formula	symmetry	method	result
K2Pb2O3	I213	DFT-HSE06	calculated minimum direct band gap 2.45 eV
CsBePO₄	No. 186	DFT-r2SCAN	formation energy from the elements -2.65 eV atom⁻¹